Computed values

[r2SCAN+rVV10] HgLiCsS₂ (Cmme): crystallographic density Dx = 5.00 g/cc, cohesive energy = 2.93 eV per atom
[DFT (PBE)] NdAsS (Pnma): crystallographic density Dx = 6.08 g/cc, decomposition energy ΔEd (compound minus competing phases) = -90 meV/atom, DOS(EF) = 0.01 per eV per atom
[r2SCAN meta-GGA] TiAgAu2Sn2 (I-42d): crystallographic density Dx = 10.10 g/cc, decomposition energy ΔEd (compound minus competing phases) = 39 meV/atom, cohesive energy = 3.69 eV per atom, DOS(EF) = 0.61 per eV per atom
[r2SCAN+rVV10] BaLaNiO4 (I4mm): crystallographic density Dx = 6.94 g/cc, decomposition energy ΔEd (compound minus competing phases) = 12 meV/atom, cohesive energy = 5.90 eV per atom, DOS(EF) = 0.11 per eV per atom
[r2SCAN+D3] RhTi₂H₂ (I4/mmm): crystallographic density Dx = 6.69 g/cc, DOS(EF) = 0.59 per eV per atom
[r2SCAN meta-GGA] Ca5CdPb3 (P63/mcm): crystallographic density Dx = 5.71 g/cc, decomposition energy ΔEd (compound minus competing phases) = 36 meV/atom, cohesive energy = 2.83 eV per atom, DOS(EF) = 0.67 per eV per atom
[r2SCAN+rVV10] GaInSrAs₂ (P3̄m1): crystallographic density Dx = 5.36 g/cc, cohesive energy = 3.52 eV per atom, DOS(EF) = 0.002 per eV per atom
[r2SCAN meta-GGA] CaZrSe2 (P63/mmc): crystallographic density Dx = 5.30 g/cc, decomposition energy ΔEd (compound minus competing phases) = 177 meV/atom, cohesive energy = 4.97 eV per atom
[DFT (PBE)] calcium fluoroberyllate (I4̄2m): crystallographic density Dx = 2.84 g/cc, decomposition energy ΔEd (compound minus competing phases) = 37 meV/atom, cohesive energy = 5.29 eV per atom
[r2SCAN meta-GGA] LiReO2F4 (C2221): crystallographic density Dx = 4.16 g/cc, decomposition energy ΔEd (compound minus competing phases) = 35 meV/atom, cohesive energy = 4.69 eV per atom
[HSEsol] Au₂NaP (P4/nmm): crystallographic density Dx = 8.88 g/cc, decomposition energy ΔEd (compound minus competing phases) = -33 meV/atom
[r2SCAN meta-GGA] aluminum arsenate (Cmmm): crystallographic density Dx = 5.13 g/cc, cohesive energy = 5.14 eV per atom; vs experiment: AlAsO4 (trigonal, P3121): density = 3.25 g/cm³ (298 K)